Calculated properties

2H-gallium arsenide, (0001) in-plane biaxial strain of +1.5% by GFN1-xTB (tight binding) -> lowest optical phonon frequency at Γ (imaginary shown as negative) 48.00 cm-1
AlBaSiH [P3m1, #156], (0001) in-plane biaxial strain of -2.4% by PET-MAD-S 1.6 (machine-learned potential) -> lowest optical phonon frequency at Γ (imaginary shown as negative) 141.0 cm-1